Calculated properties

The (100) surface of CaPt2GaSi in P4/nmm (8.3 Å film) was studied in PET-MAD-S 1.6 (machine-learned potential), where its surface energy σ equals 1.06 J m⁻². K substituting for Ba in BaLa2S4 in I-42d (1 in 4) was studied in r2SCAN (remark: doubtful: the moment doesn't fit the electron count, so bands are partly filled on this k-mesh), where its computed maximum gap around the Fermi energy equals 2.440 eV and its computed energy gap between occupied and unoccupied states equals 0.000 eV. Within r2SCAN, a phosphorus atom occupying an oxygen lattice site (P_O) (site 1 of 2) in Pb2SeO4F2 in No. 15 (1 in 16) is found to have a total spin moment per cell of 1 μ_B and a maximum atom-resolved spin moment of 0.446 μ_B. A sulfur atom occupying an oxygen lattice site (S_O) (2-fold site) in PdHgRh2O6 in No. 65 (1 in 18) was studied in SevenNet-l3i5 (machine-learned potential), where its substitution energy equals 1.55 eV. A neutral Ba vacancy (next to 10 Ba and 2 Ca) in Ba7Ca in Fm-3m (32-atom cell, Ba-rich) was studied in PBEsol, where its defect formation energy equals 1.09 eV. Within r2SCAN+D4, a neutral vacant rubidium site (Va_Rb) in Rb2MgCdF6 in No. 225 (30-atom cell) is found to have a total spin moment per cell of 1 μ_B and a maximum atom-resolved spin moment of 0.077 μ_B. Within PBEsol, Ti2Rh9Cu in No. 123 is found to have an electronic density of states near the Fermi level (within about 0.4 eV) of 0.942 states/eV per atom. Sn3GeC4 in No. 215 was studied in r2SCAN, where its enthalpy of mixing ΔH_mix from the P-43m end members Sn3Ge5 and Sn3C5 equals -286.9 meV/atom. A zinc atom occupying a magnesium lattice site (Zn_Mg) in Mg2Sc6CO in No. 225 (1 in 6) was studied in HSE06, where its substitution energy equals -0.74 eV. The (110) surface of NH4At in No. 215 (12.3 Å film) was studied in r2SCAN+D3(BJ), where its surface energy σ equals 0.21 J m⁻². A neutral vacant germanium site (Va_Ge) in Ru2GeSn in No. 123 (32-atom cell) was studied in HSE06, where its electronic density of states near the Fermi level (within about 0.4 eV) equals 0.237 states/eV per atom. Within PBEsol, HfZrSn2S8 in No. 119 (remark: doubtful: the cell is unstable against strain in DFT) is found to have a stiffness matrix element C11 of 138.4 GPa, a stiffness matrix element C12 of 34.22 GPa, a stiffness matrix element C13 of 53.82 GPa, a stiffness matrix element C33 of 220.9 GPa and a stiffness matrix element C44 of 25.43 GPa. Ni substituting for Ga (site 1 of 3) in Ga7Te10 in R32 (1 in 14) was studied in LDA, where its computed maximum gap around the Fermi energy equals 0.505 eV and its computed energy gap between occupied and unoccupied states equals 0.000 eV. Within PET-OMAD-S (machine-learned potential), ScPd6Pb2 in P-62m is found to have a volume per atom of 17.2 A^3/atom. Neutral antimony on the tellurium site (Sb_Te) (site 5 of 5) in Bi2Sb2STe5 in No. 8 (30-atom cell) was studied in rev-vdW-DF2 (remark: doubtful), where its total spin moment per cell equals 0.057 μ_B and its maximum atom-resolved spin moment equals 0.004 μ_B. Within HSE12s, La6Pt4CuAuIn6 in No. 189 is found to have a volume per atom of 24.2 A^3/atom. A sheet of tantalum(IV) selenide in No. 166 (3 layers) was studied in r2SCAN+D3(BJ), where its electronic density of states near the Fermi level (within about 0.2 eV) equals 0.547 states/eV per atom. A (110) film of SrCa2Al (about 8 Å thick (on the ordered crystal's own axes), with Sc for the outermost Ca) was studied in AM05, where its computed band gap equals 0.00 eV. A neutral vacant copper site (Va_Cu) in barium cuprate in No. 152 (36-atom cell) was studied in HSE06, where its electronic density of states near the Fermi level (within about 0.4 eV) equals 0.252 states/eV per atom. An oxygen atom occupying a fluorine lattice site (O_F) in K3H2F in No. 139 (1 in 9) was studied in r2SCAN, where its length of lattice vector a equals 3.906 angstrom, its c lattice constant equals 16.54 angstrom, its mean dopant–neighbour distance over the 6 closest atoms equals 2.776 angstrom and its ΔV_atom/V_atom equals 0.470 %. Within GAM, a neutral As vacancy (next to 3 Ga and 1 In) in InGaAsSb in P1 (32-atom cell, from the pure elements) (remark: doubtful: it includes the strain energy of another functional's geometry) is found to have a defect formation energy of 1.95 eV. TiTaMoCo in No. 216 was studied in PBEsol, where its volume per atom equals 14.5 A^3/atom. Ni3Cu3S8 in No. 166 was studied in optPBE-vdW, where its electronic density of states near the Fermi level (within about 0.4 eV) equals 0.666 states/eV per atom. The (001) surface of IrSbAs in No. 14 (14.7 Å film) was studied in HISS, where its computed band gap equals 0.00 eV. When bulk IrSbAs (phase not stated) is measured, the band gap is 0.4 eV (ceramic, thermal gap, approximate, from data up to 800 K, resistivity vs temperature). Within HSE06, the (010) surface of Rb2Na3Br5 in C2/m (6.7 Å film) is found to have a conduction band minimum below the vacuum level of 1.81 eV. A silicon atom occupying a phosphorus lattice site (Si_P) in chalcopyrite zinc germanium diphosphide in No. 122 (1 in 16) was studied in SOGGA (remark: doubtful), where its total spin moment per cell equals 0.210 μ_B and its maximum atom-resolved spin moment equals 0.033 μ_B. Within PBEsol, the (100) surface of WSi2C3 in No. 119 (9.3 Å film) is found to have a surface energy σ of 1.93 J m⁻². VCoNi2 in No. 123 was studied in PBEsol+DMFT, where its maximum PM-phase persistent d-shell moment equals 0.208 μ_B, its max. d-shell μ_inst equals 1.876 μ_B and its ratio of the quasiparticle effective mass to the band mass equals 1.397. Within optB88-vdW, a neutral Sr vacancy (site 2 of 4) in Sr10Bi4O3 in I4/mmm (34-atom cell) (remark: doubtful) is found to have an electronic density of states near the Fermi level (within about 0.4 eV) of 0.312 states/eV per atom. A bismuth atom occupying a tin lattice site (Bi_Sn) in PtCuZn3Sn2 in No. 194 (1 in 12) was studied in r2SCAN, where its substitution energy equals 0.69 eV. Within optB88-vdW, Pb substituting for In (site 2 of 2) in Pd12AuIn3 in P4/mmm (1 in 6) (remark: doubtful: it includes the strain energy of another functional's geometry) is found to have a substitution energy of 1.17 eV. ZrPtIn in No. 216 was studied in SG4, where its electronic density of states near the Fermi level (within about 0.2 eV) equals 1.945 states/eV per atom and its average Fermi velocity equals 1.567 10⁵ m/s.